DFT results

| compound | space group | system | method | trap level E_t − E_v (+1/0) [eV] | trap depth E_c − E_t (+1/0) [eV] |
|---|---|---|---|---|---|
| cubic Li2MgSi | P-43m | Zn replacing Li, site 1a at 0 0 0 | r2SCAN with HSE06 band edges | 0.48 | 0.02 |